Computed values

## In2SbAs [P-4m2]
DFT-PBEsol results
ΔH_mix relative to InAs (F-43m) and InSb (F-43m): 21.21 meV per atom